Computed values

Q: What does ωB97X-D3(BJ) give for the reactant-side complex (gas-phase ligand exchange, YCl₃ + Si₂H₆ → YHCl₂ + SiH₃SiH₂Cl) (calculated as a singlet)?
A: The Si–Cl separation for the bond created by the reaction is 3.42 Å and the MBO of the Si–Cl bond that forms in the reaction is 0.04.

Task: estimate the r2SCAN+rVV10//rev-vdW-DF2 result for the reaction Cu(acac)2* → Cu(acac)* + acac* on Al-terminated θ-CuAl2(001) precovered with 10.9 O per nm² (1.83 nm² cell, acac: acetylacetonate) (remark: the same calculation in rev-vdW-DF2 missed its lab check on clean surfaces' barriers; the surface itself rearranges; the layer rearranges into a lower form than its reference; an adsorbed state may be short-lived; it may split as it lands; the layer has a lower arrangement that the search missed; counts from the reactant's rearranged layer; the top may be too high, as its layer is in a higher form than the reactant's; only an estimate, as no saddle converged; further bonds break past the saddle).
Answer: forward barrier E_a,fwd, referenced to the adsorbed reactant 0.19 eV

Q: What does RPBE//rev-vdW-DF2 give for pyrite-type SiP₂ (remark: not checked against measurements)?
A: The E_form (from solid Si and black phosphorus) is -0.12 eV atom⁻¹.

Task: estimate the r2SCAN+rVV10//rev-vdW-DF2 result for AlHI adsorbed on RhAl(110) exposing both Al and Rh atoms (remark: the same calculation in rev-vdW-DF2 missed its lab check; a bond is so stretched that an adsorbate may be little more than its pieces).
Answer: formation energy from bulk Al and gaseous HI -3.24 eV

Q: What does GGA-PBEsol give for CaTl₃ (Pm-3m, no. 221) (r2SCAN-relaxed structure)?
A: The product of bulk resistivity and electron mean free path, ρ₀λ, for constant mean free path is 9.77 ×10⁻¹⁶ Ω m².

Task: estimate the DFT-LDA result for Mn substituting for Al at the Σ3 (111)[1-10] symmetric tilt grain boundary in CsCl-type RuAl (number of solute atoms per unit GB area = 1.62 nm⁻²) (remark: the solute's site lies off the boundary plane).
Answer: m_Mn, magnetic moment of the Mn solute 2.58 Bohr magnetons

Task: estimate the GGA-PBEsol result for an isolated Ru adatom on Mo(110) with 25% Co in the top layer (remark: the same calculation in r2SCAN+rVV10 missed its lab check on metal adatoms; the added element's arrangement is assumed).
Answer: atomic adsorption energy with respect to the isolated atom (negative means binding) -7.211 eV

Task: estimate the r2SCAN+rVV10//rev-vdW-DF2 result for the reaction SiClCH2CHCH2* → SiCH2CHCH2* + Cl* on Ni-terminated δ-Ni2Si(100) (axes b < a < c) (remark: not checked against measurements).
Answer: reaction energy for separately adsorbed reactants and products -0.29 eV

Task: estimate the rev-vdW-DF2 result for cyclo[CH2CH2CH2CH2CH2] adsorbed on Si-terminated C49-TiSi2(021) (axes a < c < b) (remark: this method missed its lab check on binding energies).
Answer: harmonic-oscillator adsorption free energy at 10 Pa, 200 °C 0.76 eV, harmonic-oscillator adsorption free energy at 10 Pa, 300 °C 0.98 eV and harmonic-oscillator adsorption free energy at 10 Pa, 400 °C 1.20 eV

Task: estimate the r2SCAN-D4//ωB97X-D3(BJ) result for the gas-phase dissociative ionization e⁻ + GaCl3(PMe3) → GaCl3 + PMe3⁺ + 2 e⁻ (remark: not checked against measurements).
Answer: 0 K thermochemical threshold energy 9.14 eV

Q: What does HISS give for a Nᵢ center in baddeleyite-type HfO₂ (total magnetic moment 0 μB for q = -1 and 1 μB for q = -2) (remark: a lower electronic state was found; one charge is never the lowest (negative U); the host also self-traps holes; such values missed their lab check)?
A: The vertical emission energy for radiative hole capture at charge state -2 is 1.74 eV.

Task: estimate the r2SCAN-D4//ωB97X-D3(BJ) result for the gas-phase dissociative electron attachment e⁻ + tBuCOOH → (CH3)3CCO⁻ + OH (parent molecule: pivalic acid) (remark: not checked against measurements).
Answer: 0 K thermochemical threshold energy 4.13 eV

Task: estimate the RPBE//rev-vdW-DF2 result for RuCp(CO) adsorbed on Ru(0001) (remark: the same calculation in rev-vdW-DF2 missed its lab check).
Answer: formation energy taking Ru(s), CH₄(g), H₂O(g) and H₂(g) as the reference states 7.52 eV

Q: What does optB88-vdW//rev-vdW-DF2 give for the reaction CH3CH2CH* → CH3CH2C* + H* on Si-terminated TaSi2(10-12) (remark: the same calculation in rev-vdW-DF2 missed its lab check)?
A: The forward barrier E_a,fwd, referenced to the adsorbed reactant is 0.48 eV.

Q: What does r2SCAN-D4//ωB97X-D3(BJ) give for dissociative electron ionisation of isolated C₂F₅CH₂OH (products: C₂F₅, CH₂OH⁺, 2 e⁻) (parent molecule: 2,2,3,3,3-pentafluoro-1-propanol)?
A: The 0 K thermochemical threshold energy is 11.31 eV.

Q: What does HSE06 ΔSCF on r2SCAN+rVV10 geometries give for a Si atom (in SiH3; bonded to 3 H, and to O of the surface) of reacted Si2H6 (split into SiH3 (on O) and SiH3 (on Zr)) on clean m-ZrO₂(-111) (adsorbed at a surface density of 0.75 × 10¹⁴ per cm²) (remark: its lab check passed, but had no case like this; other products may be lower)?
A: The Si 2p3/2 core ionization energy (relative to the vacuum level of the surface with no adsorbate, calibrated using one experimental peak) is 106.25 eV.

Q: What does ωB97M-V//ωB97X-D3(BJ) give for the gas-phase dissociative ionization e⁻ + Hf(MeCp) → Hf⁺ + MeCp + 2 e⁻ (remark: not checked against measurements; spin-contaminated; an atom's spin-orbit lowering may be too small)?
A: The 0 K thermochemical threshold energy is 10.60 eV.

Task: estimate the r²SCAN result for F trapped at a vacancy of Ta in TaN (P-6m2) (F next to 2 Ta and 4 N) (remark: rough, from a coarse k-mesh).
Answer: trace of the relaxation volume tensor 1.0 Å³

Task: estimate the HSE result for a Co_{Si} center in 3C-SiC (q = +1) (remark: from a small supercell, whose images affect the defect strongly).
Answer: onsite force constant Φ_ii of the cobalt atom along any direction 22.7 eV/Å²

Q: What does r²SCAN give for C2/m β-Ga₂O₃ with 2.78% S-for-O substitution (1.6×10²¹ dopants per cm³) (periodic array of neutral dopants, site beside 3 Ga (1 of them tetrahedral), at the undoped r2SCAN lattice, no spin-orbit coupling) (remark: not checked against measurements; the valence band edge is ill-defined)?
A: The computed mean energy of the S p level in the gap (above the valence band edge) is 0.34 eV, the computed bottom of the S p level in the gap (above the valence band edge) is 0.17 eV, the computed top of the S p level in the gap (above the valence band edge) is 0.46 eV, the in-gap S p-level filling is 100 % and the share on S of the S p level in the gap is 31 %.

Q: What does LAK on r2SCAN geometries give for an In atom (bonded to 6 O; 3.85 Å from the defect) at an O vacancy (charge +2; the missing O was bonded to 3 In and 1 Zn; nearest metals In at 2.2 Å, Zn at 2.3 Å, In at 2.4 Å, In at 2.6 Å and Ga at 3.1 Å) in non-crystalline InGaZnO₄ (remark: such values missed their lab check, which had only other elements; a learned potential made the glass)?
A: The ¹¹⁵In quadrupolar coupling constant C_Q is 299 MHz.

Q: What does rev-vdW-DF2 give for the dissociation of adsorbed CH₃N(CH)CH₃ into adsorbed CH₃N(CH)CH₂ and H on Ir(111) (remark: not checked against measurements)?
A: The reaction energy for separately adsorbed reactants and products is -0.13 eV.

Task: estimate the r2SCAN + Boltzmann transport result for YCo₂Si₂ (I4/mmm, no. 139) (remark: this method missed its lab check).
Answer: phonon-limited electrical resistivity along a at 673 K 42.5 micro-ohm cm, c-axis phonon-limited resistivity at 673 K 20.3 micro-ohm cm and direction-averaged phonon-limited resistivity at 673 K 31.2 micro-ohm cm

Task: estimate the HSE06 on r2SCAN geometries result for a Ga atom (neighbours O at 1.79, 1.83, 1.89 and 1.89 Å; nearest metal Ga at 3.00 Å; 4.53 Å from the defect) at an O vacancy holding one H (charge 0; as H on metal; the missing O was bonded to 2 Ga and 1 Zn; nearest metals Ga at 1.8 Å, Ga at 2.0 Å, Zn at 2.4 Å, Ga at 3.1 Å and Ga at 3.1 Å) in amorphous Ga-Zn-O with Ga:Zn = 5:1 (remark: a learned potential made the glass; this form is never the stable one in HSE06).
Answer: local s spin magnetization inside the PAW sphere 0.003 electrons, p component of the local spin magnetization in the PAW sphere 0.004 electrons and d-orbital spin population in the atom's PAW sphere 0.001 electrons